We ran r²SCAN on HFeS2 (space group No. 63) (remark: doubtful) and found that its volume per atom is 14 Å^3/atom.
We ran GGA-PBEsol on V2C (space group No. 227) and found that its D_calc is 5.876 g/cc, its mean NN distance is 1.995 angstrom, its lattice constant a is 8.016 angstrom and its average V-site bond length (3 nearest neighbors) is 1.995 angstrom. Experimentally, V2C (hexagonal L'3, P63/mmc) has a density of 5.62 g/cm³ (calculated from lattice constants, X-ray density).